Calculated properties

FeHfSr2O6 in Fm-3m by GGA-PBEsol → elastic constant C44 92.47 GPa, maximum spin magnetic moment on a single atom 1.655 μ_B, Poisson's ratio νH in the Hill approximation 0.258, polycrystalline P-wave velocity 6.863 km/s, transverse elastic wave velocity in the polycrystal 3.918 km/s, Debye temperature from elastic constants 567.6 K
Sn3Si3N8 in P-6 by PET-MAD-S 1.6+D3(BJ) (machine-learned potential) → elastic constant C44 58.89 GPa, Poisson's ratio νH in the Hill approximation 0.284, HV (empirical estimate) 10.17 GPa, polycrystalline P-wave velocity 6.652 km/s, transverse elastic wave velocity in the polycrystal 3.655 km/s, Debye temperature from elastic constants 515.9 K
Re6ScGe6 in P6/mmm by MACE-MPA-0 (machine-learned potential) → elastic constant C44 31.96 GPa, Poisson's ratio νH in the Hill approximation 0.383, polycrystalline P-wave velocity 4.695 km/s, transverse elastic wave velocity in the polycrystal 2.045 km/s, Debye temperature from elastic constants 272.9 K
ordered In0.75Ga0.25Se in P3m1 by PET-OMAD-S+D3(BJ) (machine-learned potential) → elastic constant C44 6.00 GPa
ordered InTe0.5Se0.25S0.25 in P3m1 by PET-OMat-S+D3(BJ) (machine-learned potential) → elastic constant C44 10.71 GPa
pyrite platinum diphosphide by GGA-PBE → elastic constant C44 97.98 GPa, Poisson's ratio νH in the Hill approximation 0.219, polycrystalline P-wave velocity 6.151 km/s, transverse elastic wave velocity in the polycrystal 3.690 km/s, Debye temperature from elastic constants 483.1 K
ScRu in Pm-3m, on the lattice of ScPt by r²SCAN → elastic constant C44 32.08 GPa, Poisson's ratio νH in the Hill approximation 0.317, polycrystalline P-wave velocity 4.939 km/s, transverse elastic wave velocity in the polycrystal 2.555 km/s, Debye temperature from elastic constants 326.4 K
Ta2NbTi2Si5 in R3m by PET-OMAD-S (machine-learned potential) → elastic constant C44 96.13 GPa
Co3In2 in P-3m1 by SevenNet-0 (machine-learned potential) (remark: not the ground state) → elastic constant C44 31.37 GPa, Poisson's ratio νH in the Hill approximation 0.405, polycrystalline P-wave velocity 4.132 km/s, transverse elastic wave velocity in the polycrystal 1.649 km/s, Debye temperature from elastic constants 220.8 K
1T-tin diselenide in P-3m1 by DFT-LDA → elastic constant C44 12.58 GPa, Poisson's ratio νH in the Hill approximation 0.289
Al4NP2As in R3m by GGA-PBE → elastic constant C44 40.20 GPa
ordered Cd0.5Hg0.5Se0.5Te0.5 in P3m1 by revPBE+D3(BJ) (remark: doubtful) → elastic constant C44 7.24 GPa, Poisson's ratio νH in the Hill approximation 0.410, polycrystalline P-wave velocity 2.882 km/s, transverse elastic wave velocity in the polycrystal 1.126 km/s, Debye temperature from elastic constants 120.3 K
Cu (copper) in Fm-3m by GGA-PBE → elastic constant C44 78.53 GPa, Poisson's ratio νH in the Hill approximation 0.340, polycrystalline P-wave velocity 4.874 km/s, transverse elastic wave velocity in the polycrystal 2.397 km/s, Debye temperature from elastic constants 349.9 K [experiment: C44 = 75 GPa (cubic, single crystal, 298 K), Poisson's ratio = 0.343 (A1 (fcc)), longitudinal speed of sound = 4.76 km/s (293 K, ultrasonic), transverse speed of sound = 2.27 km/s (298 K), Debye temperature = 315 K (3-layer polytype, calorimetric, Debye curve matched to heat capacity at half of 3R)]
Ag3TaTi2 in P4/mmm by SevenNet-l3i5 (machine-learned potential) → elastic constant C44 64.06 GPa
PbHgSTe in R3m by MACE-MPA-0 (machine-learned potential) (remark: doubtful: it relaxed to a cell whose proportions differ from the given one's by over 8%) → elastic constant C44 6.74 GPa, Poisson's ratio νH in the Hill approximation 0.386, polycrystalline P-wave velocity 1.797 km/s, transverse elastic wave velocity in the polycrystal 0.773 km/s, Debye temperature from elastic constants 78.97 K
Zn7S4Se3 in R3m by Stillinger-Weber (force field) → elastic constant C44 29.41 GPa, Poisson's ratio νH in the Hill approximation 0.334, polycrystalline P-wave velocity 5.207 km/s, transverse elastic wave velocity in the polycrystal 2.600 km/s, Debye temperature from elastic constants 314.1 K
Al4TeSe2S in P3m1, on the lattice of Ga4TeSe2S by MACE-MPA-0+D3(BJ) (machine-learned potential) → elastic constant C44 9.75 GPa, Poisson's ratio νH in the Hill approximation 0.283
Pb3Ge13 in P3m1 by PET-OMat-S (machine-learned potential) → elastic constant C44 22.57 GPa
CuAu-ordered Ga0.5In0.5P by GFN1-xTB (tight binding) → elastic constant C44 42.40 GPa, Poisson's ratio νH in the Hill approximation 0.299, HV (empirical estimate) 5.035 GPa, polycrystalline P-wave velocity 5.233 km/s, transverse elastic wave velocity in the polycrystal 2.800 km/s, Debye temperature from elastic constants 322.5 K
L12 PtNi3 in Pm-3m by r²SCAN → elastic constant C44 110.3 GPa, maximum spin magnetic moment on a single atom 0.899 μ_B, Poisson's ratio νH in the Hill approximation 0.317, polycrystalline P-wave velocity 5.188 km/s, transverse elastic wave velocity in the polycrystal 2.687 km/s, Debye temperature from elastic constants 392.3 K
PdNi in P-6m2 by EAM (force field) → elastic constant C44 34.78 GPa, Poisson's ratio νH in the Hill approximation 0.363, polycrystalline P-wave velocity 4.541 km/s, transverse elastic wave velocity in the polycrystal 2.104 km/s, Debye temperature from elastic constants 298.0 K
SnBi2CaO6 in R-3 by SevenNet-l3i5 (machine-learned potential) → elastic constant C44 37.14 GPa, Poisson's ratio νH in the Hill approximation 0.261, polycrystalline P-wave velocity 4.224 km/s, transverse elastic wave velocity in the polycrystal 2.404 km/s, Debye temperature from elastic constants 318.5 K
ZrMg2SiO6 in R3 by MACE-MPA-0 (machine-learned potential) → elastic constant C44 76.78 GPa, Poisson's ratio νH in the Hill approximation 0.245, polycrystalline P-wave velocity 7.775 km/s, transverse elastic wave velocity in the polycrystal 4.519 km/s, Debye temperature from elastic constants 685.7 K
InAgLi2 in F-43m by rev-vdW-DF2 → elastic constant C44 37.11 GPa, Poisson's ratio νH in the Hill approximation 0.319